First-principles data

We ran DFT (r2SCAN) on BaAgIn3 (space group I4mm) and found that its magnetic moment is 0.00 μB per atom.
We ran hybrid DFT (HSE06) on olivine Cd2GeO4 and found that its magnetic moment is 0.00 μB per atom.
When Cd1 Hg4 S1 Se4 (space group #44) is calculated with DFT (r2SCAN), the magnetic moment is 0.00 μB per atom.
We ran r2SCAN+rVV10 on In4 S3 Sb1 (space group #139) and found that its magnetic moment is 0.00 μB per atom.
We ran hybrid DFT (HSE06) on double perovskite NaLaMgWO6 (space group #12) and found that its magnetic moment is 0.00 μB per atom.
We ran DFT (r2SCAN) on Mo3 Nb1 O36 Sc17 (space group #1) (remark: the magnetic order is undecided) and found that its magnetic moment is 0.04 μB per atom.
When rock-salt LaS (space group #225) is calculated with DFT (r2SCAN), the magnetic moment is 0.00 μB per atom.
We ran DFT (PBEsol) on Ga2AlN3 (space group Imm2) and found that its magnetic moment is 0.00 μB per atom.
We ran DFT (r2SCAN) on Ba2 O4 Th1 (space group #55) and found that its magnetic moment is 0.00 μB per atom.
We ran DFT (r2SCAN) on As2 Mo1 (space group #12) and found that its magnetic moment is 0.00 μB per atom.
When Cs3 Ga1 O3 (space group #12) is calculated with DFT (PBEsol), the magnetic moment is 0.00 μB per atom.
We ran r2SCAN+rVV10 on NaTl3Se4 (space group P2/c) and found that its magnetic moment is 0.00 μB per atom.
We ran r2SCAN+rVV10 on Ag1 Ba1 La1 Se3 (space group #63) and found that its magnetic moment is 0.00 μB per atom.
We ran r2SCAN+rVV10 on Cl1 Mg2 N1 (space group #166) and found that its magnetic moment is 0.00 μB per atom.
We ran DFT (r2SCAN) on Pr4 Pt3 Te1 (space group #63) (remark: 4f moments left out) and found that its magnetic moment is 0.00 μB per atom.
When Na2ZnPtO4 (space group P2/c) is calculated with hybrid DFT (HSE06), the magnetic moment is 0.00 μB per atom.